Calculated properties

- amorphous Al2O3 with 7.2 OH per nm², band of the O-H stretch of hydrogen-bonded OH bonded to two Al (the higher in wavenumber of 2 such; one mode per cell) at the reacting site before the step O-H* + HfCl4 → O-HfCl3* + HCl, 1.1 nm² cell: r²SCAN+rVV10 (remark: such values missed their lab check in r2SCAN+rVV10; one small patch, and a learned potential made the glass; other bonds also changed, which the equation doesn't show) harmonic wavenumber 3563 cm-1, harmonic wavenumber with D in place of H 2593 cm-1